First-principles data

formula & space group & theory & volume per atom [Å³ per atom] \\
\hline
Zr3TaC2 & P-3m1 & DFT-PBEsol & 15.9 \\
HfTeSCl2 & Cm & r2SCAN+D3(BJ) & 25.5 \\